[LAK on r2SCAN geometries] amorphous InGaZnO4 (cooled at 3 K/ps), O atom (bonded to 3 In; 3.89 Å from the defect) at an O vacancy holding two H (charge +2; as one H on metal and a hydroxyl; the missing O was bonded to 1 In, 1 Ga and 2 Zn; nearest metals Ga at 1.9 Å, Zn at 2.1 Å, Zn at 2.5 Å, In at 2.6 Å and Ga at 3.5 Å) (remark: such values missed their lab check; a learned potential made the glass; includes a lasting rearrangement of the glass): C_Q (e²qQ/h) of ¹⁷O = 3.10 MHz